Within RPBE//rev-vdW-DF2, CH$_{3}$CH$_{2}$I on ruthenium(0001) with a Me-amd precoverage of 3.1 per nm² (1.59 nm² cell, Me-amd: N,N'-dimethylacetamidinate) (remark: the same calculation in rev-vdW-DF2 missed its lab check on clean surfaces; the clean surface's cell may differ in width) is found to have a change in adsorption energy from the clean surface (positive if weaker) of 1.90 eV. Within rev-vdW-DF2, Rh(hfac)(CO)2 adsorbed on Rh(211) precovered with 10.1 H per nm² (1.78 nm² cell, hfac: hexafluoroacetylacetonate) (remark: this method missed its lab check on clean surfaces; it binds differently on the clean surface) is found to have a change in adsorption energy from the clean surface (positive if weaker) of 0.94 eV. Within rev-vdW-DF2, CH$_{2}$CH$_{2}$OH adsorbed on (110)-oriented molybdenum after prior adsorption of 2.3 C₅H₅ groups per nm² (1.75 nm² cell) (remark: this method missed its lab check on clean surfaces; the clean surface was searched harder than the layer; the clean surface's cell may differ in width) is found to have a change in adsorption energy from the clean surface (positive if weaker) of 0.33 eV.